Computed values

[r²SCAN+rVV10] Rb2NaYBr6 (space group Fm-3m, No. 225): density = 3.67 g/cm³, energy above competing phases = 25 meV/atom, cohesive energy = 3.64 eV/atom
[r²SCAN+rVV10] KCdAs (space group P4/nmm): bulk modulus = 33 GPa